Computed values

Crystal & Symmetry & Theory & Result \\
\hline
Br5 In1 Mn1 Pb1 & C2/c & r²SCAN+U+rVV10 & m$_e$* 0.93 m0 \\
Ir2 Mg2 Pd1 Y3 Zn1 & Amm2 & r²SCAN & C$_{abs}$/V of a small sphere in water (400–700 nm) 16 μm²/μm³; C$_{abs}$/V of a small sphere in water (700–1350 nm) 4.6 μm²/μm³ \\
Br9 Cs3 Pb2 & P-3m1 & r²SCAN+rVV10 & real part of the dielectric function at 633 nm 2.8; dielectric loss factor ε″ at 633 nm wavelength 1.1 \\
post-spinel NaRu$_2$O$_4$ & - & r²SCAN & C44 75.0 GPa; C55 55.7 GPa; C66 64.8 GPa \\
Mg1 O12 V5 & P1 & r²SCAN+U & nearest-neighbour V–O distance 1.63 angstrom; nearest-neighbour Mg–O distance 2.01 angstrom \\
ordered Ta$_{0.25}$Nb$_{0.75}$Zn$_2$ & P3m1 & r²SCAN & shortest Zn–Zn distance 2.43 angstrom; nearest-neighbour Nb–Zn distance 2.91 angstrom; nearest-neighbour Ta–Zn distance 2.91 angstrom \\
C$_{14}$H$_{16}$FeN$_2$O$_6$ & P2$_1$/c & r²SCAN+rVV10 & in-plane conduction-band effective mass 13 m0; m*$_{DOS}$ (electrons) 4.7 m0; CB effective density of states at 300 K 2.6e+20 cm⁻³; splitting between the lowest CB and the next like-spin CB 0.00 eV; energy offset to the CBM of the other spin channel 0.17 eV; effective mass of holes 8.3 m0 \\
Ag1 Ge2 Se4 Sn1 & Fmm2 & r²SCAN & Fermi-level density of states g(E$_F$) in the presence of SOC 0.32 per eV per atom \\
C1 Sb1 Ti4 & C2/c & r²SCAN & absorptive part of the interband relative permittivity at 0.5 eV 52; absorptive part of the interband relative permittivity at 0.75 eV 40; absorptive part of the interband relative permittivity at 1 eV 32; absorptive part of the interband relative permittivity at 1.25 eV 31; absorptive part of the interband relative permittivity at 1.5 eV 25; absorptive part of the interband relative permittivity at 2 eV 17 \\
P3 Sc1 Sr3 & Pnma & r²SCAN+rVV10 & electron mass parallel to the b-axis 0.98 m0; electron effective mass along c 1.5 m0; effective electron mass in the a direction 1.8 m0 \\
Cu1 Ga1 Mn1 Ni1 & F-43m & r²SCAN & atomic volume 12 Å^3/atom \\
Ba4 Ir3 La1 O12 & C2/m & r²SCAN shifted to the HSE06 gap & refractive index at 589 nm in a direction 11° from the a axis 1.21; refractive index n along [010] at λ = 589 nm 1.64; refractive index n for 589 nm light polarised at 11° to the c axis 3.54 \\
Ti3PtN & I4/mcm & r²SCAN & electronic density of states at the Fermi level N(E$_F$) 0.48 per eV per atom \\
Ba1 O6 Pt1 Ta1 & P312 & r²SCAN & Fermi-level density of states g(E$_F$) in the presence of SOC 0.25 per eV per atom \\
Ba1 Co2 F8 Zn1 & P-1 & r²SCAN+U & net magnetic moment μ 0.0 μB per atom \\
C$_{12}$H$_{11}$IN$_2$S & Cc & r²SCAN+rVV10 & hydrostatic pressure coefficient of the energy gap 16.3 meV/GPa; calculated volumetric deformation potential of the energy gap -0.18 eV; calculated direct band gap deformation potential ∂E$_g$,dir/∂ln V -0.20 eV; bulk modulus (K) 11.2 GPa \\